According to DFT (r2SCAN), LaFeO₃ (lanthanum orthoferrite) [Cmcm] has a gain of the lowest order found, collinear or not, over the try's own of 11.0 meV per magnetic atom, a gain of a non-collinear order with the crystal held of 4.3 meV per magnetic atom, an angle between the nearest spins that lie on no one line of 113 °, a gain of a non-collinear order over the lowest collinear one of 8.6 meV per magnetic atom, a gain of a non-coplanar order over the lowest flat or collinear one of 0.0 meV per magnetic atom and a magnetisation with spins free to turn of 0.00 T.
At the DFT (r2SCAN) level, ZnFe₂S₄ [Pc] shows a bulk modulus of 36 GPa.
At the G0W0 with the Bethe-Salpeter equation (from r2SCAN) level, SiO₂ (silicon dioxide) [I-42d] shows a theoretical optical gap by G0W0 and the Bethe-Salpeter equation of 8.49 eV, an energy of the lowest direct exciton by G0W0 and the Bethe-Salpeter equation of 8.49 eV and a theoretical binding energy of the exciton that the optical gap counts of 1.33 eV. Experimentally, SiO2 (amorphous) has a band gap of 8.9 eV (approximate).
According to hybrid DFT (HSE06), NaLiS [P4/nmm] has a theoretical band gap of 4.18 eV.
At the DFT (r2SCAN) level, TiFeSi [Pnma] shows a density of 5.44 g/cm³, an energy above competing phases of -33 meV/atom, a cohesive energy of 5.32 eV/atom and a states at Fermi level of 0.25 per eV per atom. When TiFeSi (ordered Fe2P-type superstructure, orthorhombic, Ima2) is measured, the density is 5.51 g/cm³ (X-ray density).
According to DFT (r2SCAN), Ti₂RuO [Cmcm] has an energy of formation of -1.74 eV per atom.
According to DFT (r2SCAN), Fe₄CoSiB₂ [I4/mcm] has a shear modulus of 110 GPa and a Young's modulus of 280 GPa.
According to r2SCAN+rVV10, a (001)-oriented surface of stannite Cu₂HgSiTe₄ [I-42m] has a surface energy of 0.45 J/m².
At the r2SCAN+rVV10 level, Ba₄MnTi₃(BO₃)₈ [R-3c] shows a bulk modulus of 111 GPa.
According to DFT (r2SCAN), a (211)-oriented surface of YNi₂ [Fd-3m] (spin-unpolarized) has a surface energy of 1.69 J/m².
According to r2SCAN+rVV10, a (010)-oriented surface of perovskite barium zirconium sulfide (remark: may be polar) has a surface energy of 0.75 J/m².
At the DFT (r2SCAN) level, Cu₂RuO₃ [P2₁/m] (remark: the magnetic order is undecided) shows a largest atomic moment of 0.71 μB, a magnetisation of 0.17 T, a size of the spin polarisation at Fermi level of 87 % and a lead of parallel spins over the best other order of -4 meV per magnetic atom.
At the r2SCAN+rVV10 level, the (11-26) surface of CdSnAs2 [R-3m] shows a surface energy of 0.58 J/m².
At the r2SCAN+D4 level, W₂O₅I₂ [C2/c] shows a theoretical least direct gap of 0.56 eV.
According to DFT (r2SCAN), rhombohedral Cr2S3 [R-3] (remark: the magnetic order is undecided) has a largest atomic moment of 2.65 μB, a magnetisation of 0.00 T and a lead of parallel spins over the best other order of -19 meV per magnetic atom. In the lab, Cr2S3 (R-3) shows an ordered moment of 1.36 μB (β, for Cr, 4.2 K, Cr II site).
According to r2SCAN+U, CaLaMo₂O₇ [C2/c] has a largest atomic moment of 1.12 μB, a magnetisation of 0.24 T and a lead of parallel spins over the best other order of 9 meV per magnetic atom.